Cl-covered hcp Ru(10-10), 4.3 Cl atoms nm⁻², random deposition followed by annealing, mean of 2 samples, cut with its top layer 0.78 Å above the next, 92 Å² surface cell; LAK + Boltzmann transport (remark: the same calculation in r2SCAN missed its lab check); 1 - p (0 for a specular surface) 0.730; excess resistivity × film thickness per surface, thick-film limit, mean over current directions 4.93 μΩ cm nm; resistivity increase due to surface scattering times film thickness, per surface, for thick films carrying current along [1-210] 6.32 μΩ cm nm; resistivity increase due to surface scattering times film thickness, per surface, for thick films carrying current along [0001] 3.54 μΩ cm nm
bcc Mo(211) with an ordered adlayer of one H atom per primitive surface cell, primitive surface cell; LAK + Boltzmann transport (remark: the same calculation in r2SCAN missed its lab check; the layer's order was imposed; the layer has no moiré or disorder to scatter from); 1 - p (0 for a specular surface) 0.385; excess resistivity × film thickness per surface, thick-film limit, mean over current directions 4.57 μΩ cm nm; resistivity increase due to surface scattering times film thickness, per surface, for thick films carrying current along [1-1-1] 4.00 μΩ cm nm; resistivity increase due to surface scattering times film thickness, per surface, for thick films carrying current along [01-1] 5.14 μΩ cm nm
L12 Zr3Al(111) with a flat, clean surface, primitive surface cell; PBEsol + Boltzmann transport (remark: the same calculation in r2SCAN missed its lab check on pure metals; a lower electronic state was found but not used); 1 - p (0 for a specular surface) 0.850; thickness-normalized surface resistivity contribution, Δρ·t per surface, thick film 21.26 μΩ cm nm; diffuse scattering fraction 1 - p before relaxation (0 for specular scattering) 0.873; fully diffuse value of one surface's contribution to (ρ − ρ0)d in a thick film 25.00 μΩ cm nm
N deposited randomly on bcc W(100) to an areal density of 8.1 atoms nm⁻² and annealed, mean of 2 samples, 161 Å² surface cell; r2SCAN + Boltzmann transport (remark: this method missed its lab check; the bare face reconstructs in this cell); 1 - p (0 for a specular surface) 0.821; thickness-normalized surface resistivity contribution, Δρ·t per surface, thick film 15.98 μΩ cm nm
D022 Al3Ti(112) roughened by a half-monolayer strip of its own atoms between two straight steps, steps about 10.8 Å apart, 110 Å² surface cell; LAK + Boltzmann transport (remark: the same calculation in r2SCAN missed its lab check on pure metals); 1 - p (0 for a specular surface) 0.662; excess resistivity × film thickness per surface, thick-film limit, mean over current directions 16.72 μΩ cm nm; Δρ·d per surface (thick-film limit, current along [11-1], parallel to the steps) 16.40 μΩ cm nm; thickness times the resistivity added by one surface of a thick film, for current crossing the steps along [1-10] 16.91 μΩ cm nm
thin Ru layer, melted and quenched, on top of an fcc-Cu(110) surface, layer of 30 atoms per nm², mean of 2 samples, 108 Å² surface cell; LAK + Boltzmann transport (remark: the same calculation in r2SCAN missed its lab check; a learned potential made the layer; so thin a layer can crystallize, which makes the result depend on the cell); 1 - p (0 for a specular surface) 0.815; excess resistivity × film thickness per surface, thick-film limit, mean over current directions 10.74 μΩ cm nm; resistivity increase due to surface scattering times film thickness, per surface, for thick films carrying current along [1-10] 10.54 μΩ cm nm; resistivity increase due to surface scattering times film thickness, per surface, for thick films carrying current along [001] 10.95 μΩ cm nm
Si-terminated fluorite NiSi2(111) with a flat, clean surface, cut with its top layer 1.55 Å above the next (Si) layer, primitive surface cell; r2SCAN + Boltzmann transport (remark: this method missed its lab check on pure metals); 1 - p (0 for a specular surface) 0.512; thickness-normalized surface resistivity contribution, Δρ·t per surface, thick film 15.53 μΩ cm nm; diffuse scattering fraction 1 - p before relaxation (0 for specular scattering) 0.512; fully diffuse value of one surface's contribution to (ρ − ρ0)d in a thick film 30.32 μΩ cm nm
D022 Al3Hf(112) with one adsorbed C atom per cell, 116 Å² surface cell; r2SCAN + Boltzmann transport (remark: this method missed its lab check on pure metals); 1 - p (0 for a specular surface) 0.896; excess resistivity × film thickness per surface, thick-film limit, mean over current directions 23.76 μΩ cm nm; resistivity increase due to surface scattering times film thickness, per surface, for thick films carrying current along [11-1] 30.07 μΩ cm nm; resistivity increase due to surface scattering times film thickness, per surface, for thick films carrying current along [1-10] 17.49 μΩ cm nm; diffuse scattering cross-section per defect, σ_diff 22.3 Å²; Δ(ρd) at 1 defect/nm², relative to the clean surface 5.90 μΩ cm nm
fcc Ir(100) with 4.2 nm⁻² of Cl, randomly deposited and then annealed, mean of 2 samples, 118 Å² surface cell; PBEsol + spin-orbit coupling + Boltzmann transport (remark: the same calculation in r2SCAN missed its lab check); 1 - p (0 for a specular surface) 0.709; thickness-normalized surface resistivity contribution, Δρ·t per surface, thick film 5.45 μΩ cm nm
(110) face of IrAl in the CsCl structure carrying 0.25 monolayer of its constituent atoms distributed randomly over lattice sites, mean of 2 samples, 101 Å² surface cell; PBEsol + spin-orbit coupling + Boltzmann transport (remark: the same calculation in r2SCAN missed its lab check on pure metals; a wider cell would probably scatter more); 1 - p (0 for a specular surface) 0.424; excess resistivity × film thickness per surface, thick-film limit, mean over current directions 18.40 μΩ cm nm; resistivity increase due to surface scattering times film thickness, per surface, for thick films carrying current along [001] 16.46 μΩ cm nm; resistivity increase due to surface scattering times film thickness, per surface, for thick films carrying current along [1-10] 20.26 μΩ cm nm
N adatom on fcc Cu(100), one per surface cell, 102 Å² surface cell; LAK + Boltzmann transport (remark: the same calculation in r2SCAN missed its lab check); 1 - p (0 for a specular surface) 0.608; thickness-normalized surface resistivity contribution, Δρ·t per surface, thick film 6.94 μΩ cm nm; diffuse scattering cross-section per defect, σ_diff 61.5 Å²; Δ(ρd) at 1 defect/nm², relative to the clean surface 7.01 μΩ cm nm
CsCl-type IrAl(110) under a thin melt-quenched Si3N4 layer, layer of 47 atoms per nm², mean of 2 samples, 101 Å² surface cell; r2SCAN + Boltzmann transport (remark: this method missed its lab check on pure metals; a learned potential made the layer; a wider cell would probably scatter more); 1 - p (0 for a specular surface) 0.467; excess resistivity × film thickness per surface, thick-film limit, mean over current directions 20.29 μΩ cm nm; resistivity increase due to surface scattering times film thickness, per surface, for thick films carrying current along [001] 14.40 μΩ cm nm; resistivity increase due to surface scattering times film thickness, per surface, for thick films carrying current along [1-10] 25.98 μΩ cm nm
bcc W(100) under a thin melt-quenched Ta layer, layer of 30 atoms per nm², mean of 2 samples, 161 Å² surface cell; PBEsol + spin-orbit coupling + Boltzmann transport (remark: the same calculation in r2SCAN missed its lab check; a learned potential made the layer; the bare face reconstructs in this cell; so thin a layer can crystallize, which makes the result depend on the cell; the samples are probably one ordered structure); 1 - p (0 for a specular surface) 0.576; thickness-normalized surface resistivity contribution, Δρ·t per surface, thick film 11.64 μΩ cm nm
D513 Cu2Al3(11-20) with a flat, clean surface, primitive surface cell; LAK + Boltzmann transport (remark: the same calculation in r2SCAN missed its lab check on pure metals); 1 - p (0 for a specular surface) 0.309; excess resistivity × film thickness per surface, thick-film limit, mean over current directions 8.80 μΩ cm nm; resistivity increase due to surface scattering times film thickness, per surface, for thick films carrying current along [0001] 11.84 μΩ cm nm; resistivity increase due to surface scattering times film thickness, per surface, for thick films carrying current along [1-100] 5.71 μΩ cm nm; diffuse scattering fraction 1 - p before relaxation (0 for specular scattering) 0.278; fully diffuse value of one surface's contribution to (ρ − ρ0)d in a thick film 28.44 μΩ cm nm
OsAl (CsCl-type) (110) plane, no roughness or adsorbates, primitive surface cell; r2SCAN + Boltzmann transport (remark: this method missed its lab check on pure metals; the bare face reconstructs in a wider cell); 1 - p (0 for a specular surface) 0.496; excess resistivity × film thickness per surface, thick-film limit, mean over current directions 5.43 μΩ cm nm; resistivity increase due to surface scattering times film thickness, per surface, for thick films carrying current along [001] 0.57 μΩ cm nm; resistivity increase due to surface scattering times film thickness, per surface, for thick films carrying current along [1-10] 10.25 μΩ cm nm; diffuse scattering fraction 1 - p before relaxation (0 for specular scattering) 0.476; fully diffuse value of one surface's contribution to (ρ − ρ0)d in a thick film 10.95 μΩ cm nm
Al-terminated θ-CuAl2(110) with one adsorbed N atom per cell, cut with its top layer 1.35 Å above the next (Al) layer, termination variant 1, 163 Å² surface cell; PBEsol + Boltzmann transport (remark: the same calculation in r2SCAN missed its lab check on pure metals); 1 - p (0 for a specular surface) 0.643; excess resistivity × film thickness per surface, thick-film limit, mean over current directions 8.03 μΩ cm nm; resistivity increase due to surface scattering times film thickness, per surface, for thick films carrying current along [001] 7.25 μΩ cm nm; resistivity increase due to surface scattering times film thickness, per surface, for thick films carrying current along [1-10] 8.82 μΩ cm nm; diffuse scattering cross-section per defect, σ_diff 43.5 Å²; Δ(ρd) at 1 defect/nm², relative to the clean surface 5.43 μΩ cm nm
L12 Al3Lu(111) with one adsorbed N atom per cell, 120 Å² surface cell; r2SCAN + Boltzmann transport (remark: this method missed its lab check on pure metals); 1 - p (0 for a specular surface) 0.698; thickness-normalized surface resistivity contribution, Δρ·t per surface, thick film 15.32 μΩ cm nm; diffuse scattering cross-section per defect, σ_diff 6.8 Å²; Δ(ρd) at 1 defect/nm², relative to the clean surface 1.50 μΩ cm nm
Co/Si-terminated B20 CoSi(210) with a flat, clean surface, cut with its top layer 0.18 Å above the next (Co/Si) layer, termination variant 1, primitive surface cell; r2SCAN + Boltzmann transport (remark: this method missed its lab check on pure metals; leaves out conduction by topological surface states; a lower electronic state was found but not used); 1 - p (0 for a specular surface) 0.301; excess resistivity × film thickness per surface, thick-film limit, mean over current directions 63.45 μΩ cm nm; resistivity increase due to surface scattering times film thickness, per surface, for thick films carrying current along [001] 30.83 μΩ cm nm; resistivity increase due to surface scattering times film thickness, per surface, for thick films carrying current along [1-20] 95.75 μΩ cm nm; diffuse scattering fraction 1 - p before relaxation (0 for specular scattering) 0.282; fully diffuse value of one surface's contribution to (ρ − ρ0)d in a thick film 210.58 μΩ cm nm
fcc Rh(100) with one adsorbed Rh atom per cell, 116 Å² surface cell; r2SCAN + Boltzmann transport (remark: this method missed its lab check); 1 - p (0 for a specular surface) 0.574; thickness-normalized surface resistivity contribution, Δρ·t per surface, thick film 3.82 μΩ cm nm; diffuse scattering cross-section per defect, σ_diff 19.1 Å²; Δ(ρd) at 1 defect/nm², relative to the clean surface 1.27 μΩ cm nm
Si-terminated fluorite CoSi2(210) with a flat, clean surface, primitive surface cell; r2SCAN + Boltzmann transport (remark: this method missed its lab check on pure metals); 1 - p (0 for a specular surface) 0.816; excess resistivity × film thickness per surface, thick-film limit, mean over current directions 13.96 μΩ cm nm; resistivity increase due to surface scattering times film thickness, per surface, for thick films carrying current along [001] 10.57 μΩ cm nm; resistivity increase due to surface scattering times film thickness, per surface, for thick films carrying current along [1-20] 17.31 μΩ cm nm; diffuse scattering fraction 1 - p before relaxation (0 for specular scattering) 0.788; fully diffuse value of one surface's contribution to (ρ − ρ0)d in a thick film 17.10 μΩ cm nm
P21/m AuAl(010) with one adsorbed F atom per cell, 160 Å² surface cell, cell with β = 92°; r2SCAN + Boltzmann transport (remark: this method missed its lab check on pure metals; a wider cell would probably scatter more); 1 - p (0 for a specular surface) 0.283; excess resistivity × film thickness per surface, thick-film limit, mean over current directions 5.80 μΩ cm nm; resistivity increase due to surface scattering times film thickness, per surface, for thick films carrying current along [100] 7.98 μΩ cm nm; added resistivity times thickness per surface of a thick film (current perpendicular to [100]) 3.61 μΩ cm nm; diffuse scattering cross-section per defect, σ_diff 8.0 Å²; Δ(ρd) at 1 defect/nm², relative to the clean surface 1.64 μΩ cm nm
fcc Cu(110) under a thin melt-quenched SiC layer, layer of 44 atoms per nm², mean of 2 samples, 108 Å² surface cell; r2SCAN + Boltzmann transport (remark: this method missed its lab check; a learned potential made the layer); 1 - p (0 for a specular surface) 0.983; excess resistivity × film thickness per surface, thick-film limit, mean over current directions 12.92 μΩ cm nm; resistivity increase due to surface scattering times film thickness, per surface, for thick films carrying current along [1-10] 13.42 μΩ cm nm; resistivity increase due to surface scattering times film thickness, per surface, for thick films carrying current along [001] 12.43 μΩ cm nm
CsCl-type RhAl(110) under a thin melt-quenched SiO2 layer deposited with about 4 extra O atoms per nm², layer of 43 atoms per nm², mean of 2 samples, 100 Å² surface cell; LAK + Boltzmann transport (remark: the same calculation in r2SCAN missed its lab check on pure metals; a learned potential made the layer; a wider cell would probably scatter more); 1 - p (0 for a specular surface) 0.293; excess resistivity × film thickness per surface, thick-film limit, mean over current directions 8.57 μΩ cm nm; resistivity increase due to surface scattering times film thickness, per surface, for thick films carrying current along [001] 9.42 μΩ cm nm; resistivity increase due to surface scattering times film thickness, per surface, for thick films carrying current along [1-10] 7.88 μΩ cm nm
IrAl(110) (CsCl structure type) covered by a thin melt-quenched SiO2 overlayer, layer of 38 atoms per nm², mean of 2 samples, 101 Å² surface cell; PBEsol + spin-orbit coupling + Boltzmann transport (remark: the same calculation in r2SCAN missed its lab check on pure metals; a learned potential made the layer; a wider cell would probably scatter more); 1 - p (0 for a specular surface) 0.421; excess resistivity × film thickness per surface, thick-film limit, mean over current directions 18.27 μΩ cm nm; resistivity increase due to surface scattering times film thickness, per surface, for thick films carrying current along [001] 15.71 μΩ cm nm; resistivity increase due to surface scattering times film thickness, per surface, for thick films carrying current along [1-10] 20.73 μΩ cm nm